At the r²SCAN level, PrAuSbAs (P4/nmm) (remark: 4f moments left out) shows a magnetic moment per atom of 0.00 Bohr magnetons per atom.

According to r²SCAN, a (130) slab of orthorhombic ZrTi<sub>2</sub>O<sub>2</sub> (zirconium titanium oxide) (Cmmm) has an E<sub>surf</sub> of 1.77 J m⁻².

At the r²SCAN level, Te2S5 (P212121) shows a density of 3.63 g/cm3, a decomposition energy (negative if stable) of 60 meV/atom and a cohesive energy per atom of 2.70 eV atom⁻¹.

At the r2SCAN+rVV10 level, monoclinic IrSbTe<sub>4</sub> (P2<sub>1</sub>/m) shows a density of 7.31 g/cm3, a decomposition energy (negative if stable) of 147 meV/atom, a cohesive energy per atom of 3.50 eV atom⁻¹ and a density of states at the Fermi level of 0.07 per eV per atom.

At the r2SCANh level, Sr9Ga20O34Cl10 (P-3) shows an atomic volume of 15.0 Å³ per atom.

At the r²SCAN level, In2GeO2 (P2/m) shows a density of 5.71 g/cm3, a decomposition energy (negative if stable) of 19 meV/atom and a cohesive energy per atom of 4.09 eV atom⁻¹.

According to derived from r2SCAN and from the RPA on formation and cohesion (on r2SCAN's orbitals), orthorhombic Sc-Pt-Al compound ScPt<sub>3</sub>Al (Cmmm) has an abs(ΔE<sub>f</sub>(RPA) − ΔE<sub>f</sub>(DFT)) of 0.03 eV atom⁻¹.

According to r²SCAN, cubic Zn<sub>2</sub>Co<sub>3</sub>MoS<sub>8</sub> (zinc cobalt molybdenum sulfide) (P-43m) has an atomic volume of 16.2 Å³ per atom.